Calculated properties

Sc2Ge2Te5 (P-3m1), at 8 GPa; rev-vdW-DF2; volume change -13.35 %
Mg₂Cd₂S₃Se (Cmmm), +1% equibiaxial strain in (010); PBEsol+D3(BJ); total energy per atom referenced to zero strain 2.242 meV atom⁻¹; average in-plane stress (tensile positive) 1.807 GPa
Th5Sb3 (P63/mcm); SevenNet-l3i5 (machine-learned potential) (remark: without LO-TO splitting); highest phonon wavenumber at q = 0 (without LO–TO splitting) 138 cm⁻¹
BaSe3 (P-421m), -1.5% uniaxial strain along [100]; PBEsol (remark: without LO-TO splitting); highest phonon wavenumber at q = 0 (without LO–TO splitting) 244 cm⁻¹
LiBaLaTeO₆ (F4̄3m); r2SCAN (remark: doubtful); directionally averaged hole effective mass (harmonic mean) 1.309 m₀
C14 YOs2 (P63/mmc), -3% biaxial strain in the (0001) plane; PBEsol; D(E) averaged from about 0.4 eV below to about 0.4 eV above E_F 0.753 states/eV per atom; total energy per atom referenced to zero strain 39.29 meV atom⁻¹; average in-plane stress (tensile positive) -13.25 GPa
Ge₅Si (P3m1); MACE-MPA-0 (machine-learned potential); atomic volume 22.8 A^3/atom
tantalum niobium nitride (Ta₂NbN₃) (Imm2), +2.4% equibiaxial strain in (001); r2SCAN (remark: doubtful); total energy per atom referenced to zero strain 24.32 meV atom⁻¹
potassium bismuth titanium oxide (KBiTi₂O₆) (Fm3̄m); MACE-MPA-0 (machine-learned potential); heat of formation -2.47 eV per atom
GeSSe (P3m1), -1.6% equibiaxial strain in (0001); SevenNet-l3i5+D3(BJ) (machine-learned potential) (remark: without LO-TO splitting); highest phonon wavenumber at q = 0 (without LO–TO splitting) 332 cm⁻¹
BaSrFeBiO6 (F-43m), +3.6% biaxial strain in the (001) plane; PBEsol (remark: not the ground state); largest atomic spin magnetic moment 2.550 μB; average in-plane stress (tensile positive) 8.558 GPa
silver scandium fluoride (AgScF₄) (P4/mmm), at 4 GPa; LDA; atomic volume 15.1 A^3/atom
Mn-Fe-Ni compound MnFe₂Ni₉ (P4/mmm), -1.5% equibiaxial strain in (110); PBE; D(E) averaged from about 0.4 eV below to about 0.4 eV above E_F 0.823 states/eV per atom; DOS spin polarization near E_F -34.39 %; largest atomic spin magnetic moment 3.210 μB
Ba2SrHfTi2O9 (Cmmm), -2% biaxial strain in the (001) plane; r2SCAN; first-shell Sr bond distance (max.) 2.826 Å; perpendicular strain ε_⊥ along the (001) normal 1.299 %
cubic perovskite CsHgF3 (Pm-3m); HSE06@PBE; calculated minimum direct energy gap 4.677 eV
TiNbAlC (P-6m2), +1% uniaxial strain along [0001]; PET-MAD-S 1.6 (machine-learned potential) (remark: without LO-TO splitting); highest phonon wavenumber at q = 0 (without LO–TO splitting) 652 cm⁻¹
copper tin oxide (CuSn₃O₄) (P4mm), at 3 GPa; rev-vdW-DF2; atomic volume 15.5 A^3/atom
cadmium zinc telluride (Cd₂ZnTe₃) (P3m1); PBEsol; atomic volume 32.2 A^3/atom
MgZn3S2Se2 (P3m1); PET-OMat-S (machine-learned potential); atomic volume 22.6 A^3/atom
Li₂SrSiO₄ (P3₁21), under +3.38% shear between [112̄0] and [11̄00]; PBEsol; total energy per atom referenced to zero strain 2.240 meV atom⁻¹; shear component of the stress tensor 1.872 GPa
niobium vanadium silicide (NbVSi₂) (Cmmm); PBE; heat of formation -0.30 eV per atom
ordered TiSi₀.₇₅Ge₀.₂₅ (Fmmm), [001] axis strained uniaxially by +1.2%; MACE-MPA-0 (machine-learned potential); atomic volume 15.0 A^3/atom
Y-V-Rh compound Y₆V₄Rh₁₃ (Im3̄m); PBE; atomic volume 17.9 A^3/atom
HfSnS4 (Cm); r2SCAN; calculated electronic band gap 0.53 eV